Calculated properties

Calculations on the (001) surface of BaMgSi (Pnma) (ending in Ba over Si, from the bulk band edges) with DFT (r2SCAN) (remark: The ionisation energy lies outside the usual range, so it may be wrong) yield a CBM depth below vacuum of 1.0 eV. With hybrid DFT (HSE06), we obtain for a double perovskite Sr2SmSbO6(001) slab (outermost layer 2 O, subsurface SmSb, from the bulk band edges) (remark: 4f levels left out) a CBM depth below vacuum of 0.8 eV.